{"formula": "a 4-atom Ni cluster on monolayer WSe2", "case": "lowest form found, unreacted with the surface", "xc": "rev-vdW-DF2", "remark": "the same calculation in r2SCAN+rVV10 missed its lab check; rests on an intact structure that is metastable against reacting with the surface; the program warned about an electronic state", "mean adsorption energy per atom relative to free atoms (positive = exothermic) [eV]": 2.95}
{"formula": "Ti(C6H6)2 adspecies on the Al termination of Al3Ti(110)", "xc": "r2SCAN+rVV10//rev-vdW-DF2", "remark": "the same calculation in rev-vdW-DF2 missed its lab check", "adsorption energy E_ads (negative = bound) [eV]": -0.80, "formation energy with Ti(s), CH4(g) and H2(g) as reference states [eV]": 13.52}
{"formula": "amorphous Si3N4 with 4.3 NH2 and 4.3 NH per nm², carrying the product of Mo(CO)6 → Mo(CO)5* + CO", "case": "reaction Mo(CO)5* + H2 → Mo(CO)4(H2)* + CO, 1.16 nm² cell", "xc": "optB88-vdW//r2SCAN+rVV10", "remark": "not checked against measurements; its edge-sharing tetrahedra may be unusually reactive; one patch of a glass that a learned potential made; the ligand could probably leave far faster unaided; the slab has a lower form", "energy barrier with respect to the adsorbed state [eV]": 1.44, "ETS relative to the separated reactants [eV]": 1.30}
{"formula": "(20-21)[1-210] symmetric tilt grain boundary of hcp Zr", "xc": "LAK + Landauer transport", "remark": "the same calculation in r2SCAN missed its lab check", "RA product [fΩ m²]": 1.70, "⟨R⟩, average electron reflection probability [%]": 44.6, "area-normalized Landauer conductance [×10¹⁵ S/m²]": 0.2629}
{"formula": "fcc Ir bicrystal boundary of asymmetric tilt type, 25.9° about [111], plane pair (-9 16 -7)/(-1 1 0)", "xc": "DFT (r2SCAN)", "remark": "not checked against measurements", "GB energy [J/m²]": 1.97}
{"formula": "the reaction MoCl4* → MoCl3* + Cl* on Mo(110) precovered with 10.7 H per nm²", "case": "1.12 nm² cell", "xc": "rev-vdW-DF2", "Mo-Cl bond length in the transition state (breaking bond) [angstrom]": 3.50, "imaginary frequency of the transition state (magnitude, rigid slab) [cm⁻¹]": 53, "q_Bader(ads) at the TS [e]": -1.44, "ZPE correction to Ea,fwd [eV]": -0.01}
{"formula": "gas-phase dissociative electron attachment e⁻ + SiH(OEt)3 → SiH(OEt)2 + OEt⁻", "xc": "PBE0-D3(BJ)//ωB97X-D3(BJ)", "remark": "not checked against measurements", "0 K thermochemical limit for the reaction [eV]": 3.43}
{"formula": "the gas-phase ion-pair formation e⁻ + CuCl(OH2) → Cu(OH2)⁺ + Cl⁻ + e⁻", "xc": "CCSD(T)//ωB97X-D3(BJ)", "remark": "not checked against measurements", "0 K thermochemical limit for the reaction [eV]": 7.44}
{"formula": "the aqueous cleavage of the Si-N bond of Si(OH)3-N(SiH3)2 (a cluster model of silicon nitride) by OH⁻ with N(CH3)4⁺", "case": "3 further explicit waters, etchant at 1 mol/L, its parts already together, associative path", "xc": "ωB97M-V/C-PCM//B3LYP-D4", "remark": "this method missed its lab check; ωB97M-V's Si-N barriers are far below those from measured etch rates", "largest free energy barrier at 25 °C measured from the reactants or any preceding minimum [kJ/mol]": 75.8, "log10 of the Eyring rate constant per bond (s⁻¹) at 25 °C and 1 M preassociated etchant": -0.5}
{"formula": "gaseous RhO(OH)⁻", "case": "quartet, anion of: hydroxooxorhodium", "xc": "PBE0-D3(BJ)//ωB97X-D3(BJ)", "remark": "the doublet is spin-contaminated, so the true gap may differ much", "electronic energy of the S = 1/2 state relative to the S = 3/2 state [eV]": 0.23}
{"formula": "titanium at the coincidence-lattice interface of iridium (111) with the oxygen-terminated (0001) face of α-quartz SiO2", "case": "substituting for Ir 0.2 Å from the interface plane, towards the SiO2, one solute atom per 0.83 nm², matched at 13:4 surface cells, rotated by 13.9°, SiO2 strained by -0.4% and -0.4%", "xc": "DFT (r2SCAN)", "remark": "not checked against measurements; an idealized interface, with no sites tried inside the SiO2; the partner has distorted; the solute relaxes over 1 Å off that site", "solute segregation energy, referenced to a substitutional site in bulk Ir (negative values favour segregation) [eV]": -2.05}
{"formula": "CH3C(CH)CHC(CH2)CH3(a) → CH3C(CH)CHC(CH)CH3(a) + H(a) on the Ru(10-15) facet", "xc": "r2SCAN+rVV10//rev-vdW-DF2", "remark": "the same calculation in rev-vdW-DF2 missed its lab check", "transition-state energy relative to the adsorbed reactant [eV]": 0.37}
{"formula": "Rh", "sg": "Fm-3m", "case": "unsupported 0.67-nm-thick nanosheet with (110) faces, made, 5 atomic layers", "xc": "DFT (r2SCAN)", "remark": "this method missed its lab check on elements' work functions; magnetic here, unlike the bulk, perhaps spuriously", "work function [eV]": 4.39}
{"formula": "o-HfO2(100)/a-SiO2 heterostructure", "case": "Hf atom (bonded to 6 O at 2.00 to 2.21 Å; 1.2 Å into the orthorhombic HfO2 from the interface) in a stack", "xc": "PBEsol ΔSCF on HSE06 geometries", "remark": "atoms' shifts narrowly missed their lab check; one small model of the interface; the frozen core made Hf's shifts 21% too large in test molecules", "Hf 4f core-electron binding-energy shift ΔEb against the site-averaged value inside orthorhombic HfO2 [eV]": -0.17, "initial-state part of the Hf 4f shift (relative to the mean line inside the orthorhombic HfO2) [eV]": -0.38, "final-state (screening) part of the Hf 4f shift (relative to the mean line inside the orthorhombic HfO2) [eV]": 0.21}
{"formula": "reaction of Zr(OH)3(NHZr(OH)3) with H3PO4 in water to give Zr(OH)3(OP(O)(OH)2) and Zr(OH)3(NH2)", "case": "undissociated molecules at 1 mol/L in pure water, no explicit solvent", "xc": "DLPNO-CCSD(T)/CBS//B3LYP-D4 plus ωB97M-V/SMD solvation", "remark": "checked against only a few measurements", "ΔrG(25 °C) [kJ/mol]": -102.0}
{"formula": "the gas-phase ion-pair formation e⁻ + AlCl(OMe) → Al(OMe)⁺ + Cl⁻ + e⁻", "xc": "CCSD(T)//ωB97X-D3(BJ)", "remark": "not checked against measurements", "0 K thermochemical limit for the reaction [eV]": 8.15}